Calculations on a Ga atom (neighbours O at 1.82, 1.85 and 1.85 Å; H at 1.67 Å; nearest metal Ga at 2.98 Å; 1.67 Å from the defect) at an O vacancy holding one H (charge +1; as H on metal; the missing O was bonded to 3 Ga; nearest metals Ga at 1.8 Å, Ga at 1.8 Å, Ga at 3.3 Å, Ga at 3.4 Å and Ga at 3.4 Å) in a-In–Ga–Zn–O with cation ratio In:Ga:Zn = 1:3:2 with HSE06 on r2SCAN geometries (remark: such values missed their lab check; a learned potential made the glass) yield a ⁷¹Ga quadrupole coupling constant (C_Q) of -14.3 MHz and an EFG asymmetry parameter η of 0.65.
With r2SCAN meta-GGA, we obtain for a Ga atom (bonded to 4 O; 3.38 Å from the defect) at an O vacancy (charge 0; the missing O was bonded to 3 Ga; nearest metals Ga at 1.5 Å, Ga at 1.6 Å, Ga at 2.1 Å, Ga at 3.2 Å and Ga at 3.4 Å) in Ga$_2$O$_3$ in the amorphous phase (remark: such values missed their lab check; a learned potential made the glass) a ⁷¹Ga quadrupole coupling constant (C_Q) of 19.8 MHz and an EFG asymmetry parameter η of 0.39.
Calculations on a Ga atom (bonded to 4 O; 3.95 Å from the defect) at an O vacancy holding one H (charge -1; as H on metal; the missing O was bonded to 1 In and 3 Zn; nearest metals Zn at 2.0 Å, Zn at 2.2 Å, In at 2.2 Å, Zn at 2.4 Å and Zn at 3.2 Å) in amorphous In-Ga-Zn oxide (In:Ga:Zn = 2:1:3) with LAK on r2SCAN geometries (remark: such values missed their lab check; a learned potential made the glass; it may ionize in a larger cell; metals trap two of the electrons, and in HSE06 such forms are almost never as stable as charge +1) yield a ⁷¹Ga quadrupole coupling constant (C_Q) of 15.9 MHz.
With r2SCAN meta-GGA, we obtain for a Ga atom (bonded to 5 O; 3.28 Å from the defect) at an O vacancy (charge 0; the missing O was bonded to 2 In and 1 Ga; nearest metals Ga at 1.5 Å, In at 2.4 Å, In at 2.5 Å, Zn at 2.9 Å and Ga at 2.9 Å) in a-In–Ga–Zn–O with cation ratio In:Ga:Zn = 2:3:1 (remark: such values missed their lab check; a learned potential made the glass) a ⁷¹Ga quadrupole coupling constant (C_Q) of 21.3 MHz and an EFG asymmetry parameter η of 0.07.